According to Tersoff (force field), 4H-germanium (P6_3/mmc) (biaxially strained by -2.4% in the (0001) plane) has a ΔE vs. the undeformed cell of 15.67 meV/atom and a mean in-plane stress σ_∥ (positive = tensile) of -4.793 GPa.